Computed values

r²SCAN+U gives Sr3Co2TiO9 (strontium cobalt titanium oxide) [C2] a magnitude of the Ti quadrupole coupling constant of 10.2 MHz and a highest ν_NQR(Ti) of 2.01 MHz. r²SCAN+rVV10 gives CaHI [P4/nmm] a magnitude of the H quadrupole coupling constant of 0.0043 MHz, a highest ν_NQR(H) of 0.0032 MHz, a V_zz at the I nucleus of -1.36 ×10²¹ V/m², an EFG asymmetry (I) of 0.00, a magnitude of the I quadrupole coupling constant of 22.6 MHz and a highest ν_NQR(I) of 6.78 MHz. r2SCAN meta-GGA gives LaNiGe2 (lanthanum nickel germanide) [Cmcm] a magnitude of the Ni quadrupole coupling constant of 6.55 MHz and a highest ν_NQR(Ni) of 3.66 MHz. r2SCAN meta-GGA predicts that Y2SeS [R-3m] has a magnitude of the S quadrupole coupling constant of 0.500 MHz and a highest ν_NQR(S) of 0.250 MHz. r2SCAN meta-GGA predicts that Al2Rh2CoFeHf2 [P-4m2] has a magnitude of the Al quadrupole coupling constant of 0.723 MHz and a highest ν_NQR(Al) of 0.194 MHz. r2SCAN meta-GGA predicts that intermetallic GdIrCu [Imma] has a magnitude of the Cu quadrupole coupling constant of 28.3 MHz and a highest ν_NQR(Cu) of 15.3 MHz. r2SCAN meta-GGA predicts that intermetallic LaCu4In8 [I4/mmm] has a magnitude of the Cu quadrupole coupling constant of 7.92 MHz and a highest ν_NQR(Cu) of 4.17 MHz. r2SCAN meta-GGA predicts that Ni8AlGe2 (nickel aluminum germanide) [C2/m] has a magnitude of the Ge quadrupole coupling constant of 31.1 MHz and a highest ν_NQR(Ge) of 4.96 MHz. r2SCAN meta-GGA gives ZnCrN2 (zinc chromium nitride) [Pna21] a magnitude of the Cr quadrupole coupling constant of 4.68 MHz and a highest ν_NQR(Cr) of 2.51 MHz. r²SCAN+U gives CuNaKSi4O10 [P-1] a magnitude of the Na quadrupole coupling constant of 3.80 MHz, a highest ν_NQR(Na) of 1.97 MHz, a V_zz at the Cu nucleus of -15.0 ×10²¹ V/m², an EFG asymmetry (Cu) of 0.17, a magnitude of the Cu quadrupole coupling constant of 79.5 MHz and a highest ν_NQR(Cu) of 40.0 MHz. r²SCAN+rVV10 predicts that MnRb2Po2S6 [P63/mcm] has a magnitude of the S quadrupole coupling constant of 13.9 MHz and a highest ν_NQR(S) of 6.95 MHz. r2SCAN meta-GGA gives intermetallic ScIrGa4Al [P4/mmm] a magnitude of the Ga quadrupole coupling constant of 52.1 MHz, a highest ν_NQR(Ga) of 26.9 MHz, a V_zz at the Al nucleus of 0.73 ×10²¹ V/m², an EFG asymmetry (Al) of 0.00, a magnitude of the Al quadrupole coupling constant of 2.57 MHz and a highest ν_NQR(Al) of 0.772 MHz. r²SCAN+rVV10 gives Ba2In2Bi2P [C2/m] a magnitude of the In quadrupole coupling constant of 84.5 MHz, a highest ν_NQR(In) of 14.0 MHz, a V_zz at the Bi nucleus of -82.9 ×10²¹ V/m², an EFG asymmetry (Bi) of 0.17, a magnitude of the Bi quadrupole coupling constant of 845 MHz and a highest ν_NQR(Bi) of 141 MHz. r²SCAN+rVV10 predicts that C6H6ONBr [P21] has a magnitude of the N quadrupole coupling constant of 4.21 MHz, a highest ν_NQR(N) of 3.35 MHz, a V_zz at the Br nucleus of 75.2 ×10²¹ V/m², an EFG asymmetry (Br) of 0.07, a magnitude of the Br quadrupole coupling constant of 561 MHz and a highest ν_NQR(Br) of 281 MHz. r2SCAN meta-GGA gives La2Rh8As [Amm2] a magnitude of the As quadrupole coupling constant of 32.1 MHz and a highest ν_NQR(As) of 16.1 MHz. r2SCAN meta-GGA gives ZrCo4Ge6 (zirconium cobalt germanide) [I-42m] a magnitude of the Co quadrupole coupling constant of 28.7 MHz and a highest ν_NQR(Co) of 6.12 MHz. r2SCAN meta-GGA predicts that Sc3GaO [C2/m] has a magnitude of the O quadrupole coupling constant of 2.02 MHz and a highest ν_NQR(O) of 0.598 MHz. r2SCAN meta-GGA predicts that intermetallic Sc2HfCo9 [R-3m] has a magnitude of the Hf quadrupole coupling constant of 1752 MHz and a highest ν_NQR(Hf) of 375 MHz. r2SCAN meta-GGA predicts that Ti6In2S (titanium indium sulfide) [P-62m] has a magnitude of the S quadrupole coupling constant of 5.92 MHz and a highest ν_NQR(S) of 2.96 MHz. r²SCAN+rVV10 gives C6H6NO8PrS [P-1] a magnitude of the S quadrupole coupling constant of 3.44 MHz and a highest ν_NQR(S) of 1.92 MHz. r2SCAN meta-GGA predicts that intermetallic Au6Zn2In [C2/m] has a magnitude of the In quadrupole coupling constant of 180 MHz and a highest ν_NQR(In) of 29.3 MHz. r2SCAN meta-GGA predicts that intermetallic ZrTaRu [Cmcm] has a magnitude of the Ta quadrupole coupling constant of 742 MHz, a highest ν_NQR(Ta) of 153 MHz, a V_zz at the Ru nucleus of -1.94 ×10²¹ V/m², an EFG asymmetry (Ru) of 0.82, a magnitude of the Ru quadrupole coupling constant of 21.5 MHz and a highest ν_NQR(Ru) of 5.87 MHz. r2SCAN meta-GGA gives CsGaSiO4 [P63] a magnitude of the Ga quadrupole coupling constant of 6.57 MHz, a highest ν_NQR(Ga) of 3.28 MHz, a V_zz at the Si nucleus of 0.22 ×10²¹ V/m² and an EFG asymmetry (Si) of 0.00. r²SCAN+U predicts that KCoSnO4 (potassium cobalt tin oxide) [P2/m] has a magnitude of the Co quadrupole coupling constant of 28.2 MHz, a highest ν_NQR(Co) of 5.41 MHz, a V_zz at the Sn nucleus of 9.80 ×10²¹ V/m² and an EFG asymmetry (Sn) of 0.42.